Simulation summary

AgInSnS$_{4}$ [I$\bar{4}$] | LDA | hole mass (harmonic mean over directions): 0.314 m_e | shear modulus (Hill average): 19.05 GPa | Young's modulus (Hill average): 48.78 GPa | elastic constant C11: 50.82 GPa | elastic constant C12: 28.30 GPa
PtAg$_{5}$ [P4/mmm] | PBEsol | phonon-limited resistivity at 300 K: 3 μΩ cm
cadmium silicon phosphide chalcopyrite, +0.5% uniaxial strain along [100] | PBEsol | calculated band gap: 1.2 eV; vs measured: unstrained CdSiP2 (chalcopyrite, I-42d): band gap = 2.2 eV (0 K)
TiCo$_{2}$Al$_{2}$ [I4/mmm] | SCAN+rVV10 (remark: doubtful: it relaxed to a cell whose proportions differ from the given one's by over 8%) | formation energy: -0.4 eV per atom
ZnHfF6 [R-3], on the lattice of ZnTiF6 | PBEsol | calculated band gap: 6.1 eV
MgSeO [P2$_{1}$3] | PBEsol | formation energy: -1.3 eV per atom
TiPdIn [Cmcm], on the lattice of HfPdIn | AM05 | density of states within about 0.2 eV of the Fermi level: 0.946 states/eV per atom | spin polarisation near the Fermi level: -5.77 % | largest spin moment on one atom: 0.238 μB
TiNH [F$\bar{4}$3m] | MACE-MPA-0 (machine-learned potential) | formation energy: -1.0 eV per atom
In$_{4}$As$_{3}$Bi [Amm2] | PET-OMAD-S (machine-learned potential) | lowest optical phonon at the zone centre (negative if imaginary): 21.31 cm⁻¹
TaHfSi [Fmmm] | PBEsol | density of states within about 0.2 eV of the Fermi level: 0.545 states/eV per atom | shear modulus (Hill average): 123.0 GPa | Young's modulus (Hill average): 302.1 GPa | Drude plasma energy (mean over directions): 3.985 eV | resistivity times mean free path, ρλ (mean over directions): 14.26 10⁻¹⁶ Ω m² | Poisson's ratio (Hill average): 0.228
GeSc4STe6 [P-3m1] | HSE06 | calculated band gap: 0.6 eV
BaMg$_{2}$H$_{6}$ [P4/mmm] | PBEsol | shear modulus (Hill average): 23.09 GPa | Young's modulus (Hill average): 58.35 GPa | elastic constant C11: 77.03 GPa | elastic constant C12: 11.99 GPa | elastic constant C13: 28.83 GPa
CaTl$_{2}$I$_{4}$ [C2/m], at 2 GPa | PBEsol (remark: without LO-TO splitting) | highest zone-center phonon: 197 cm⁻¹
NaTl2AlF6 [Fm-3m] | HSE06 | lowest optical phonon at the zone centre (negative if imaginary): 51.55 cm⁻¹
YTl$_{2}$BiSe$_{2}$S$_{2}$ [P2/m] | HLE16 (remark: doubtful) | hole mass (harmonic mean over directions): 0.627 m_e
VPd$_{2}$Pt [P4/mmm] | HISS | transverse speed of sound in a polycrystal: 2.499 km/s | elastic Debye temperature: 339.0 K
strontium nitride bromide [R3m] | GLLB-SC (remark: doubtful) | hole mass (harmonic mean over directions): 4.262 m_e
2H-tungsten ditelluride | LMBJ | calculated smallest direct gap: 1.026 eV
OsIn$_{3}$ [P4$_{2}$/mnm] | HSE06 | calculated band gap: 0.8 eV
Sc$_{3}$YAl$_{2}$N$_{6}$ [P$\bar{3}$m1] | SCAN0 | calculated smallest direct gap: 3.150 eV
ordered Mg$_{0.5}$Hg$_{0.5}$O [R$\bar{3}$m] | PBEsol | elastic constant C13: 58.32 GPa | elastic constant C33: 414.5 GPa | elastic constant C44: 3.87 GPa | Poisson's ratio (Hill average): 0.377
MgCd$_{4}$S$_{2}$Se$_{3}$ [R3m], -4.5% uniaxial strain along [0001] | PBEsol (remark: without LO-TO splitting) | highest zone-center phonon: 314 cm⁻¹
Mg$_{2}$Cu$_{3}$Si [R$\bar{3}$m] | r2SCAN-L | volume: 14 Å³ per atom
ordered Mo$_{0.25}$W$_{0.75}$ [Immm] | PBEsol | density of states within about 0.2 eV of the Fermi level: 0.490 states/eV per atom | mean Fermi velocity: 7.330 10⁵ m/s